DFT (r2SCAN) run on amorphous InGaZnO4 (cooled at 3 K/ps), Ga atom (bonded to 4 O; 3.51 Å from the defect) at an O vacancy holding two H (charge +2; as one H on metal and a hydroxyl; the missing O was bonded to 1 In, 1 Ga and 2 Zn; nearest metals Ga at 1.9 Å, Zn at 2.1 Å, Zn at 2.5 Å, In at 2.6 Å and Ga at 3.5 Å) (remark: such values missed their lab check; a learned potential made the glass; includes a lasting rearrangement of the glass) finished: quadrupole coupling C_Q of ⁷¹Ga = 8.9 MHz, field-gradient asymmetry η = 0.48